H2 on Si-terminated tetragonal MoSi2(112) with 8.1 preadsorbed Cl atoms per nm², supercell area of 1.24 nm² | RPBE//rev-vdW-DF2 (remark: the same calculation in rev-vdW-DF2 missed its lab check on clean surfaces; the surface itself rearranges; the layer rearranges into a lower form than its reference; may include a further rebuilding of the surface) | adsorption energy, with more negative values meaning stronger binding: 0.02 eV | change in E_ads with respect to the pristine surface (positive = less strongly bound): 0.00 eV
H2 adsorbed on (111)-oriented iridium after prior adsorption of 1.2 C₅H₅ groups per nm², supercell area of 1.61 nm² | r2SCAN+rVV10//rev-vdW-DF2 (remark: the same calculation in rev-vdW-DF2 missed its lab check on clean surfaces) | adsorption energy, with more negative values meaning stronger binding: -0.09 eV
SiH2I2 adsorbed on Ni-terminated δ-Ni2Si(100) (axes b < a < c) precovered with 22.9 Ni per nm², supercell area of 1.05 nm² | RPBE//rev-vdW-DF2 (remark: the same calculation in rev-vdW-DF2 missed its lab check on clean surfaces; it may split as it lands) | adsorption energy, with more negative values meaning stronger binding: -0.28 eV
Ti(CH3)Cl3 adsorbed on Al-terminated γ-TiAl(110) precovered with 17.5 Al per nm², supercell area of 1.37 nm² | RPBE//rev-vdW-DF2 (remark: the same calculation in rev-vdW-DF2 missed its lab check on clean surfaces) | adsorption energy, with more negative values meaning stronger binding: 0.23 eV
ZnEt2 adsorbed on bare α-Al2O3(1-102), undissociated, 0.82 molecules/nm² | r2SCAN+rVV10 (remark: not checked against measurements) | Ead (negative values indicate attraction to the surface): -1.69 eV
MoCl5 adsorbed on α-cristobalite SiO2(101) with 4.9 F per nm², coverage 0.61 per nm², intact | HSE06-D3//r2SCAN+rVV10 (remark: not checked against measurements) | Ead (negative values indicate attraction to the surface): -0.59 eV
CF2 on GaN(10-10) with every top Ga capped by one NH2 and every top N capped by one H, undissociated, 1.01 molecules/nm² | rev-vdW-DF2//r2SCAN+rVV10 (remark: not checked against measurements; at best metastable, as a reacted form is lower in r2SCAN+rVV10) | Ead (negative values indicate attraction to the surface): -1.12 eV
chd adsorbed on Rh(111) precovered with 1.9 acac per nm², 1.57 nm² cell, acac: acetylacetonate, chd: 1,3-cyclohexadiene | RPBE//rev-vdW-DF2 (remark: the same calculation in rev-vdW-DF2 missed its lab check on clean surfaces) | adsorption energy, with more negative values meaning stronger binding: -0.03 eV
InMe3 adsorbed on AlN(10-10), with one NH2 on each top Al and one H on each top N, undissociated, 1.08 molecules/nm² | ωB97M-V//r2SCAN+rVV10 (remark: not checked against measurements) | Ead (negative values indicate attraction to the surface): -1.07 eV
Ti(N(CH3)2)2Cl2 adsorbed on Si-terminated C49-TiSi2(021) (axes a < c < b) | optB88-vdW//rev-vdW-DF2 (remark: the same calculation in rev-vdW-DF2 missed its lab check; some starts fell apart, so it may be short-lived) | adsorption energy, with more negative values meaning stronger binding: -1.66 eV | formation energy (reference states: Ti(s), CH4(g), NH3(g), HCl(g), H2(g)): -1.92 eV
Al(N(CH3)2)2I adsorbed on Al/Cu-terminated θ-CuAl2(101) | r2SCAN+rVV10//rev-vdW-DF2 (remark: the same calculation in rev-vdW-DF2 missed its lab check) | adsorption energy, with more negative values meaning stronger binding: -2.84 eV | formation energy (reference states: Al(s), CH4(g), NH3(g), HI(g), H2(g)): -0.09 eV
Al(C2H5)2(MeCp) adsorbed on Al-terminated D023-ZrAl3(110) | r2SCAN+rVV10//rev-vdW-DF2 (remark: the same calculation in rev-vdW-DF2 missed its lab check; some starts fell apart, so it may be short-lived) | adsorption energy, with more negative values meaning stronger binding: -1.22 eV | formation energy, ΔE_form, using solid Al, CH4 gas and H2 gas as references: 9.02 eV